First-principles data

Calculations on AlGa3Sb3As in Amm2 with DFT-LDA yield a computed bandgap energy of 0.16 eV.